Computed values

At the PBEsol level, cubic CdSn₃Te₄ (P4̄3m, #215) (remark: doubtful: the cell is unstable against strain in DFT) shows an elastic stiffness coefficient c11 of 29.74 GPa, an elastic stiffness coefficient c12 of 30.08 GPa and an elastic stiffness coefficient c44 of -15.29 GPa.
According to PW91, tetragonal Fe₆PtCo (P4/mmm, #123) has a density of states N(E) averaged over approximately EF ± 0.2 eV of 0.657 states/eV per atom, a spin polarisation near the Fermi level of -32.71 % and a maximum local spin moment of 2.694 μB.
According to PBEsol, trigonal AlInN₂ (P3m1, #156) (in the AlGaN₂ lattice) has a bulk elastic modulus of 308 GPa.
At the PET-OMat-S (machine-learned potential) level, orthorhombic Ru₃Cu (Pmm2, #25) shows an atomic volume of 13.4 Å³ per atom.
According to PBEsol, tetragonal Zr₂TiN₂O (I4/mmm, #139) has a density of states N(E) averaged over approximately EF ± 0.2 eV of 0.495 states/eV per atom.
According to r2SCAN, rhombohedral AgBiO₂ (R3̄m, #166) (under biaxial strain of +1.5% in the (0001) plane) has a theoretical minimum direct energy gap of 2.321 eV.
At the PET-MAD-S 1.6 (machine-learned potential) level, cubic YPdCd (F4̄3m, #216) shows a ΔHf of -0.56 eV/atom.
At the PBE level, rhombohedral SiGe (R3̄m, #166) shows an atomic volume of 22.1 Å³ per atom.
According to MACE-MPA-0 (machine-learned potential), monoclinic SnSi₂Ge₃ (Cm, #8) has a ΔHf of 0.07 eV/atom.
According to r2SCAN, SrAl2HfO6 (R32) (at 8 GPa) has an atomic volume of 9.8 Å³ per atom.
According to GFN1-xTB (tight binding), trigonal GaAlP₂ (P3m1, #156) (P = 2 GPa) has an atomic volume of 21.3 Å³ per atom.
At the LDA level, tetragonal Hf₄ZrTiSi₂O₁₆ (P4̄m2, #115) shows an atomic volume of 11.4 Å³ per atom.